Q: What does r2SCAN give for MgB2O4 (C2/c, #15)?
A: The Vzz at the Mg nucleus is -1.35 ×10²¹ V/m², the electric field gradient asymmetry η at the magnesium nucleus is 0.06, the unsigned quadrupole coupling constant (QCC) of Mg is 6.48 MHz, the highest nuclear quadrupole resonance frequency of magnesium is 1.94 MHz, the Vzz at the B nucleus is -0.55 ×10²¹ V/m² and the electric field gradient asymmetry η at the boron nucleus is 0.54.

Q: What does r2SCAN give for Ba2Ir2In3 (C2/m)?
A: The Vzz at the Ba nucleus is -14.4 ×10²¹ V/m², the electric field gradient asymmetry η at the barium nucleus is 0.43, the unsigned quadrupole coupling constant (QCC) of Ba is 82.3 MHz and the highest nuclear quadrupole resonance frequency of barium is 42.4 MHz.

Task: estimate the r2SCAN result for the titanium rhodium silicide TiRhSi (P-62m, #189).
Answer: Vzz at the Ti nucleus 0.46 ×10²¹ V/m², electric field gradient asymmetry η at the titanium nucleus 0.05, unsigned quadrupole coupling constant (QCC) of Ti 2.76 MHz, highest nuclear quadrupole resonance frequency of titanium 0.592 MHz, Vzz at the Rh nucleus -1.33 ×10²¹ V/m² and electric field gradient asymmetry η at the rhodium nucleus 0.39

Q: What does r2SCAN give for the platinum copper antimonide Pt4Cu3Sb (I4/mmm, #139)?
A: The Vzz at the Sb nucleus is -6.06 ×10²¹ V/m², the electric field gradient asymmetry η at the antimony nucleus is 0.00, the unsigned quadrupole coupling constant (QCC) of Sb is 79.6 MHz and the highest nuclear quadrupole resonance frequency of antimony is 23.9 MHz.